Relaxed structures from a DFT study of interstitial Na at the threading edge (a-type) dislocation in AlN (P63mc)

They can include metastable forms and reference structures, such as a clean host or a free molecule. Learned potentials proposed many of the starting structures, and made any amorphous part.

The defect in the dipole's cell (Al340N340Na, charge -3), relaxed in r2SCAN:
681
Lattice="26.4386 0 -0.0002 1.6211 26.9622 -0.0001 0 0 9.9566" pbc="T T T"
N 11.883 8.827 1.845
N 9.046 9.089 1.823
N 22.226 16.285 1.843
N 25.138 16.364 1.841
N 20.806 19.05 1.81
N 23.655 18.983 1.775
N 26.47 19.242 1.848
N 19.818 21.957 1.833
N 27.628 22.04 1.84
N 22.153 0.121 1.878
N 18.867 0.182 1.891
N 25.481 0.254 1.887
N 2.337 0.396 1.886
N 15.54 0.395 1.888
N 5.634 0.546 1.888
N 12.22 0.618 1.892
N 8.934 0.717 1.897
N 20.543 2.806 1.885
N 23.765 2.81 1.887
N 0.587 2.921 1.89
N 17.304 2.906 1.891
N 3.865 3.062 1.894
N 14.002 3.106 1.893
N 7.19 3.254 1.89
N 10.633 3.361 1.903
N 19.016 5.521 1.888
N 22.167 5.474 1.886
N 25.323 5.511 1.888
N 2.058 5.629 1.891
N 15.837 5.655 1.893
N 5.239 5.799 1.886
N 12.606 5.899 1.9
N 9.409 6.407 1.889
N 20.684 8.196 1.88
N 23.727 8.183 1.881
N 17.667 8.3 1.881
N 26.773 8.26 1.883
N 3.357 8.414 1.885
N 14.71 8.497 1.876
N 6.311 8.603 1.878
N 22.222 10.893 1.872
N 25.203 10.929 1.873
N 19.255 10.973 1.875
N 1.728 11.069 1.877
N 16.326 11.157 1.876
N 4.661 11.269 1.878
N 13.445 11.425 1.87
N 7.517 11.579 1.863
N 10.532 11.643 1.857
N 20.754 13.637 1.865
N 23.701 13.603 1.86
N 26.639 13.725 1.865
N 17.835 13.817 1.871
N 3.119 13.934 1.873
N 14.94 14.07 1.876
N 6.022 14.179 1.872
N 9.007 14.29 1.871
N 12.008 14.26 1.871
N 19.319 16.452 1.858
N 1.597 16.591 1.862
N 16.431 16.73 1.876
N 4.519 16.815 1.87
N 7.496 16.949 1.874
N 13.491 16.911 1.876
N 10.5 16.982 1.876
N 2.956 19.45 1.859
N 17.975 19.384 1.873
N 5.951 19.597 1.873
N 15.025 19.567 1.875
N 8.984 19.67 1.878
N 12.019 19.661 1.879
N 4.276 22.19 1.87
N 16.745 22.172 1.868
N 7.402 22.307 1.879
N 10.526 22.349 1.882
N 13.641 22.305 1.88
N 22.102 24.376 1.889
N 25.58 24.563 1.871
N 2.446 24.709 1.873
N 18.68 24.657 1.884
N 5.705 24.856 1.881
N 15.384 24.874 1.885
N 8.946 24.984 1.887
N 12.152 24.998 1.889
N 24.642 21.901 1.987
Al 2.751 21.235 2.45
Al 23.989 23.54 2.45
Al 20.317 23.672 2.443
Al 27.265 23.784 2.43
Al 22.15 1.914 2.461
Al 18.913 1.977 2.467
Al 25.415 2.024 2.47
Al 2.248 2.167 2.474
Al 15.618 2.179 2.469
Al 5.541 2.309 2.48
Al 12.279 2.418 2.47
Al 8.935 2.535 2.474
Al 20.581 4.596 2.471
Al 23.749 4.599 2.472
Al 0.497 4.7 2.478
Al 17.398 4.696 2.474
Al 3.679 4.836 2.485
Al 14.161 4.891 2.474
Al 10.821 5.177 2.469
Al 19.141 7.313 2.478
Al 22.199 7.266 2.477
Al 25.27 7.303 2.479
Al 1.895 7.417 2.484
Al 16.113 7.443 2.481
Al 4.915 7.575 2.494
Al 13.152 7.658 2.48
Al 7.892 7.833 2.5
Al 10.374 8.014 2.458
Al 20.717 9.987 2.477
Al 23.722 9.974 2.477
Al 17.737 10.095 2.479
Al 26.723 10.053 2.479
Al 3.256 10.208 2.482
Al 14.8 10.293 2.477
Al 6.196 10.414 2.478
Al 11.921 10.586 2.475
Al 9.041 10.774 2.475
Al 22.22 12.68 2.472
Al 25.199 12.717 2.472
Al 19.251 12.763 2.475
Al 1.713 12.865 2.475
Al 16.321 12.955 2.476
Al 4.64 13.071 2.476
Al 13.423 13.207 2.478
Al 7.536 13.332 2.482
Al 10.503 13.388 2.481
Al 20.735 15.42 2.47
Al 23.702 15.384 2.465
Al 26.64 15.518 2.469
Al 17.813 15.612 2.474
Al 3.112 15.738 2.471
Al 14.917 15.863 2.479
Al 6.033 15.957 2.477
Al 11.982 16.032 2.481
Al 9.003 16.061 2.48
Al 22.205 18.062 2.453
Al 25.127 18.148 2.469
Al 19.331 18.244 2.466
Al 1.54 18.4 2.458
Al 16.46 18.532 2.478
Al 4.477 18.606 2.469
Al 7.477 18.732 2.475
Al 13.505 18.697 2.478
Al 10.499 18.764 2.478
Al 26.17 21.046 2.45
Al 18.229 21.175 2.464
Al 5.854 21.382 2.465
Al 12.074 21.447 2.471
Al 15.168 21.355 2.467
Al 8.968 21.456 2.471
Al 16.986 23.942 2.456
Al 4.1 23.959 2.455
Al 7.344 24.091 2.465
Al 10.548 24.138 2.468
Al 13.744 24.092 2.465
Al 22.135 26.193 2.451
Al 25.467 26.312 2.451
Al 18.789 26.431 2.461
Al 2.333 26.471 2.462
Al 5.628 26.629 2.467
Al 15.464 26.66 2.464
Al 8.933 26.777 2.468
Al 12.182 26.796 2.467
Al 6.732 4.904 2.576
Al 23.432 20.728 2.558
Al 21.088 20.795 2.569
N 10.419 7.984 4.318
N 11.918 10.568 4.349
N 9.045 10.751 4.328
N 23.704 15.345 4.339
N 20.724 15.385 4.348
N 26.649 15.489 4.349
N 22.228 18.015 4.306
N 25.094 18.115 4.323
N 19.292 18.177 4.342
N 1.552 18.364 4.342
N 22.153 1.948 4.374
N 18.908 2.007 4.377
N 25.417 2.055 4.375
N 2.255 2.201 4.378
N 15.612 2.212 4.379
N 5.556 2.353 4.385
N 12.271 2.45 4.388
N 8.927 2.568 4.394
N 20.583 4.612 4.374
N 23.753 4.617 4.374
N 0.498 4.717 4.376
N 17.4 4.711 4.377
N 3.688 4.859 4.38
N 14.168 4.907 4.38
N 6.855 5.014 4.361
N 10.83 5.189 4.388
N 19.145 7.308 4.369
N 22.202 7.265 4.369
N 25.272 7.302 4.37
N 1.892 7.411 4.372
N 16.127 7.43 4.367
N 4.899 7.559 4.37
N 13.182 7.634 4.359
N 7.862 7.742 4.368
N 20.713 9.972 4.365
N 23.724 9.96 4.364
N 26.73 10.037 4.366
N 17.728 10.075 4.366
N 3.263 10.188 4.368
N 14.789 10.269 4.366
N 6.202 10.382 4.37
N 19.235 12.736 4.361
N 22.216 12.654 4.356
N 25.208 12.692 4.356
N 1.727 12.84 4.361
N 16.297 12.924 4.366
N 4.657 13.043 4.367
N 13.406 13.185 4.362
N 7.549 13.309 4.356
N 10.496 13.368 4.353
N 17.782 15.571 4.36
N 3.13 15.708 4.36
N 14.897 15.838 4.366
N 6.048 15.936 4.361
N 9.006 16.045 4.362
N 11.971 16.014 4.363
N 16.443 18.509 4.366
N 4.49 18.588 4.36
N 7.484 18.722 4.366
N 13.494 18.683 4.368
N 10.497 18.755 4.368
N 20.978 20.693 4.399
N 26.173 20.999 4.36
N 2.762 21.23 4.357
N 18.176 21.18 4.367
N 5.864 21.384 4.369
N 12.067 21.448 4.373
N 15.144 21.354 4.373
N 8.971 21.458 4.372
N 23.896 23.606 4.38
N 20.281 23.715 4.369
N 27.282 23.819 4.353
N 4.114 23.984 4.368
N 16.964 23.972 4.375
N 7.353 24.111 4.375
N 13.735 24.11 4.377
N 10.549 24.152 4.377
N 22.125 26.24 4.372
N 25.464 26.346 4.365
N 2.343 26.512 4.371
N 18.775 26.472 4.375
N 5.639 26.663 4.376
N 15.451 26.695 4.379
N 8.937 26.806 4.382
N 12.176 26.822 4.382
Al 22.157 0.116 4.946
Al 18.886 0.179 4.945
Al 7.181 3.302 4.949
Al 5.254 5.796 4.945
Al 12.63 5.904 4.945
Al 9.436 6.477 4.926
Al 9.058 9.041 4.944
Al 22.235 16.298 4.948
Al 26.426 19.244 4.939
Al 18.015 19.381 4.949
Al 22.13 24.357 4.926
Al 25.535 24.514 4.947
Al 2.414 24.714 4.949
Al 18.706 24.663 4.943
Al 25.454 0.246 4.951
Al 2.32 0.41 4.957
Al 15.553 0.409 4.953
Al 5.625 0.569 4.957
Al 12.226 0.635 4.956
Al 8.934 0.73 4.957
Al 20.549 2.805 4.953
Al 23.763 2.812 4.954
Al 0.573 2.926 4.957
Al 17.315 2.911 4.953
Al 3.853 3.077 4.955
Al 14.013 3.121 4.955
Al 10.638 3.38 4.954
Al 19.025 5.519 4.958
Al 22.17 5.473 4.959
Al 25.318 5.513 4.96
Al 2.048 5.631 4.96
Al 15.853 5.655 4.954
Al 20.687 8.189 4.964
Al 23.728 8.179 4.964
Al 17.673 8.288 4.965
Al 26.771 8.256 4.965
Al 3.351 8.406 4.969
Al 14.719 8.476 4.965
Al 6.319 8.574 4.965
Al 11.889 8.804 4.955
Al 22.222 10.887 4.965
Al 25.206 10.924 4.964
Al 19.25 10.962 4.966
Al 1.732 11.062 4.966
Al 16.317 11.139 4.967
Al 4.667 11.254 4.967
Al 13.434 11.408 4.964
Al 7.533 11.552 4.967
Al 10.524 11.62 4.963
Al 20.75 13.632 4.962
Al 23.703 13.601 4.96
Al 26.642 13.726 4.96
Al 17.822 13.8 4.966
Al 3.125 13.926 4.963
Al 14.928 14.054 4.965
Al 6.033 14.163 4.967
Al 11.997 14.245 4.967
Al 9.007 14.279 4.966
Al 19.314 16.438 4.961
Al 25.125 16.385 4.954
Al 1.59 16.594 4.954
Al 16.431 16.719 4.962
Al 4.517 16.807 4.962
Al 7.493 16.942 4.966
Al 13.486 16.9 4.967
Al 10.496 16.975 4.968
Al 20.834 19.03 4.956
Al 23.606 19.135 4.967
Al 2.923 19.448 4.958
Al 5.936 19.594 4.964
Al 15.038 19.56 4.966
Al 8.978 19.667 4.967
Al 12.021 19.656 4.968
Al 24.387 21.722 4.973
Al 19.88 21.928 4.976
Al 27.55 22.032 4.969
Al 4.241 22.191 4.96
Al 16.756 22.178 4.964
Al 7.389 22.312 4.963
Al 13.646 22.309 4.964
Al 10.525 22.353 4.964
Al 5.689 24.87 4.957
Al 15.395 24.89 4.956
Al 8.942 24.996 4.959
Al 12.155 25.009 4.959
N 11.883 8.827 6.823
N 9.046 9.09 6.802
N 13.445 11.425 6.848
N 7.517 11.579 6.841
N 10.532 11.643 6.835
N 20.749 13.626 6.841
N 23.701 13.594 6.837
N 26.639 13.725 6.843
N 9.007 14.29 6.849
N 12.008 14.261 6.849
N 22.216 16.251 6.815
N 25.134 16.359 6.826
N 19.318 16.451 6.842
N 1.595 16.598 6.839
N 4.517 16.816 6.848
N 20.832 19.013 6.82
N 23.593 19 6.805
N 26.443 19.24 6.801
N 17.994 19.382 6.842
N 2.938 19.45 6.841
N 24.439 21.919 6.823
N 27.554 22.03 6.847
N 22.074 24.374 6.837
N 25.601 24.573 6.839
N 22.154 0.118 6.864
N 18.868 0.178 6.859
N 25.48 0.256 6.859
N 2.336 0.395 6.864
N 15.542 0.391 6.866
N 5.633 0.544 6.866
N 12.221 0.616 6.871
N 8.934 0.716 6.876
N 20.543 2.805 6.864
N 23.764 2.809 6.865
N 0.587 2.921 6.867
N 17.304 2.904 6.867
N 3.864 3.062 6.872
N 14.003 3.104 6.871
N 7.19 3.253 6.868
N 10.634 3.361 6.881
N 19.016 5.52 6.866
N 22.167 5.473 6.864
N 25.322 5.511 6.866
N 2.058 5.629 6.869
N 15.837 5.654 6.871
N 5.239 5.798 6.864
N 12.606 5.899 6.878
N 9.409 6.407 6.868
N 20.684 8.194 6.858
N 23.727 8.182 6.859
N 17.666 8.298 6.859
N 26.774 8.259 6.861
N 3.357 8.414 6.862
N 14.71 8.496 6.854
N 6.311 8.603 6.856
N 22.222 10.89 6.85
N 25.204 10.926 6.851
N 19.253 10.969 6.852
N 1.728 11.069 6.854
N 16.326 11.157 6.855
N 4.661 11.27 6.856
N 17.834 13.817 6.852
N 3.119 13.937 6.851
N 14.94 14.07 6.854
N 6.022 14.18 6.85
N 16.433 16.731 6.852
N 7.495 16.95 6.853
N 13.492 16.912 6.854
N 10.5 16.983 6.854
N 5.944 19.596 6.851
N 15.032 19.569 6.854
N 8.982 19.669 6.857
N 12.021 19.661 6.857
N 19.935 21.934 6.877
N 4.25 22.182 6.853
N 16.779 22.166 6.864
N 7.395 22.305 6.859
N 10.527 22.348 6.862
N 13.65 22.304 6.863
N 18.687 24.644 6.859
N 2.442 24.704 6.854
N 5.702 24.853 6.86
N 15.388 24.87 6.865
N 8.945 24.983 6.866
N 12.153 24.996 6.868
Al 22.15 1.915 7.445
Al 18.911 1.974 7.443
Al 25.416 2.024 7.449
Al 15.62 2.177 7.447
Al 12.28 2.416 7.448
Al 10.821 5.177 7.448
Al 10.374 8.014 7.437
Al 22.219 12.675 7.448
Al 25.201 12.715 7.448
Al 20.73 15.405 7.441
Al 23.702 15.375 7.432
Al 26.638 15.522 7.435
Al 3.109 15.742 7.447
Al 22.25 18.02 7.406
Al 25.063 18.178 7.384
Al 1.507 18.41 7.438
Al 16.471 18.535 7.448
Al 4.465 18.609 7.448
Al 21.226 20.693 7.434
Al 25.978 21.022 7.426
Al 2.699 21.231 7.443
Al 18.281 21.159 7.448
Al 5.84 21.381 7.445
Al 15.184 21.353 7.449
Al 8.966 21.455 7.45
Al 23.958 23.593 7.424
Al 20.33 23.696 7.437
Al 27.255 23.781 7.429
Al 16.993 23.942 7.44
Al 4.094 23.955 7.438
Al 7.342 24.09 7.444
Al 10.548 24.137 7.447
Al 13.747 24.091 7.445
Al 22.131 26.191 7.436
Al 18.792 26.426 7.437
Al 2.33 26.469 7.441
Al 5.627 26.626 7.446
Al 15.465 26.657 7.443
Al 8.932 26.776 7.447
Al 12.182 26.795 7.446
Al 2.247 2.166 7.452
Al 5.541 2.308 7.458
Al 8.935 2.534 7.452
Al 20.581 4.595 7.451
Al 23.749 4.599 7.452
Al 0.497 4.699 7.456
Al 17.397 4.694 7.451
Al 3.678 4.836 7.463
Al 14.162 4.89 7.452
Al 19.14 7.312 7.456
Al 22.199 7.265 7.455
Al 25.27 7.302 7.457
Al 1.896 7.417 7.462
Al 16.113 7.442 7.459
Al 4.915 7.575 7.472
Al 13.152 7.658 7.458
Al 7.892 7.833 7.478
Al 20.716 9.985 7.455
Al 23.722 9.973 7.454
Al 17.735 10.093 7.457
Al 26.724 10.052 7.456
Al 3.256 10.208 7.46
Al 14.799 10.293 7.456
Al 6.196 10.414 7.456
Al 11.921 10.586 7.453
Al 9.041 10.774 7.453
Al 19.248 12.757 7.453
Al 1.713 12.865 7.451
Al 16.32 12.955 7.455
Al 4.639 13.073 7.454
Al 13.423 13.207 7.456
Al 7.536 13.332 7.46
Al 10.503 13.388 7.459
Al 17.811 15.612 7.453
Al 14.918 15.865 7.455
Al 6.031 15.959 7.456
Al 11.982 16.033 7.459
Al 9.002 16.062 7.459
Al 19.335 18.237 7.453
Al 7.473 18.734 7.453
Al 13.509 18.699 7.455
Al 10.499 18.765 7.456
Al 12.078 21.447 7.451
Al 25.472 26.313 7.45
Al 6.732 4.903 7.554
N 6.856 5.013 9.34
N 19.144 7.309 9.347
N 22.202 7.265 9.348
N 25.272 7.302 9.349
N 1.893 7.411 9.35
N 16.125 7.432 9.345
N 4.9 7.558 9.348
N 13.182 7.635 9.338
N 7.862 7.742 9.346
N 10.419 7.984 9.296
N 20.711 9.97 9.343
N 23.724 9.958 9.342
N 26.731 10.034 9.344
N 17.726 10.074 9.345
N 3.265 10.186 9.346
N 14.79 10.271 9.344
N 6.204 10.381 9.348
N 11.918 10.568 9.327
N 9.045 10.751 9.306
N 22.213 12.649 9.334
N 19.229 12.731 9.339
N 25.211 12.684 9.334
N 1.735 12.831 9.338
N 16.3 12.93 9.344
N 4.661 13.04 9.344
N 13.407 13.185 9.34
N 7.551 13.309 9.334
N 10.497 13.369 9.331
N 23.705 15.327 9.317
N 20.708 15.368 9.324
N 26.671 15.465 9.321
N 17.792 15.589 9.339
N 3.141 15.7 9.337
N 14.899 15.84 9.343
N 6.051 15.936 9.34
N 9.008 16.046 9.34
N 11.973 16.015 9.341
N 22.204 17.943 9.285
N 25.141 18.058 9.277
N 19.341 18.226 9.326
N 1.562 18.339 9.326
N 16.46 18.509 9.34
N 4.493 18.587 9.337
N 7.486 18.723 9.344
N 13.502 18.684 9.345
N 10.5 18.755 9.346
N 21.34 20.762 9.251
N 26.156 20.891 9.265
N 2.747 21.227 9.339
N 18.288 21.154 9.343
N 15.181 21.35 9.35
N 5.86 21.384 9.346
N 27.254 23.813 9.343
N 23.825 23.932 9.262
N 4.108 23.983 9.347
N 2.343 26.507 9.35
N 18.895 2.027 9.354
N 22.154 1.958 9.353
N 25.426 2.066 9.354
N 2.256 2.2 9.357
N 15.61 2.212 9.357
N 5.556 2.352 9.363
N 12.272 2.448 9.366
N 8.928 2.567 9.372
N 20.582 4.615 9.353
N 23.754 4.619 9.353
N 0.501 4.72 9.354
N 17.396 4.717 9.355
N 3.688 4.858 9.358
N 14.167 4.907 9.358
N 10.83 5.189 9.367
N 12.079 21.447 9.351
N 8.974 21.458 9.35
N 20.314 23.736 9.354
N 16.983 23.963 9.354
N 7.352 24.111 9.354
N 13.742 24.106 9.356
N 10.551 24.151 9.355
N 22.081 26.314 9.351
N 25.491 26.387 9.354
N 18.772 26.472 9.351
N 5.639 26.662 9.354
N 15.453 26.689 9.357
N 8.937 26.804 9.36
N 12.178 26.819 9.36
Na 23.889 21.689 9.65
Al 22.156 0.116 9.91
Al 18.866 0.208 9.928
Al 25.465 0.258 9.932
Al 2.319 0.406 9.934
Al 15.552 0.408 9.931
Al 5.625 0.568 9.935
Al 12.227 0.632 9.934
Al 8.935 0.728 9.935
Al 20.547 2.807 9.93
Al 23.765 2.812 9.93
Al 0.577 2.93 9.936
Al 17.308 2.921 9.932
Al 3.854 3.076 9.934
Al 14.011 3.121 9.933
Al 7.182 3.301 9.927
Al 10.638 3.379 9.932
Al 19.024 5.52 9.935
Al 22.17 5.473 9.937
Al 25.319 5.513 9.937
Al 2.05 5.632 9.938
Al 15.851 5.658 9.933
Al 5.255 5.795 9.923
Al 12.63 5.905 9.923
Al 9.436 6.477 9.904
Al 20.686 8.188 9.942
Al 23.728 8.178 9.942
Al 17.672 8.288 9.944
Al 26.772 8.254 9.943
Al 3.353 8.405 9.947
Al 14.719 8.479 9.944
Al 6.32 8.574 9.943
Al 11.889 8.805 9.933
Al 9.058 9.041 9.922
Al 22.221 10.883 9.943
Al 25.208 10.918 9.943
Al 19.248 10.959 9.945
Al 1.735 11.056 9.944
Al 16.318 11.142 9.945
Al 4.669 11.252 9.945
Al 13.434 11.408 9.943
Al 7.533 11.552 9.945
Al 10.524 11.62 9.941
Al 20.743 13.619 9.943
Al 23.705 13.583 9.939
Al 26.651 13.708 9.938
Al 17.826 13.81 9.943
Al 3.13 13.92 9.94
Al 14.927 14.054 9.944
Al 6.034 14.163 9.944
Al 11.997 14.246 9.945
Al 9.008 14.279 9.944
Al 22.215 16.231 9.936
Al 25.154 16.321 9.923
Al 19.326 16.464 9.939
Al 1.604 16.579 9.931
Al 16.431 16.719 9.942
Al 4.52 16.806 9.939
Al 7.495 16.943 9.944
Al 13.488 16.9 9.946
Al 10.498 16.975 9.946
Al 23.644 18.755 9.949
Al 20.9 19.096 9.915
Al 26.445 19.234 9.911
Al 2.922 19.446 9.927
Al 18.024 19.371 9.943
Al 5.936 19.595 9.941
Al 15.048 19.557 9.945
Al 8.981 19.667 9.944
Al 12.027 19.656 9.946
Al 20.032 21.915 9.906
Al 27.465 21.991 9.897
Al 4.229 22.189 9.932
Al 16.816 22.161 9.933
Al 7.389 22.311 9.939
Al 13.666 22.304 9.94
Al 10.531 22.352 9.941
Al 22.146 24.45 9.909
Al 25.482 24.526 9.91
Al 2.398 24.701 9.925
Al 18.72 24.658 9.932
Al 5.686 24.868 9.934
Al 15.405 24.881 9.935
Al 8.943 24.995 9.937
Al 12.159 25.005 9.937
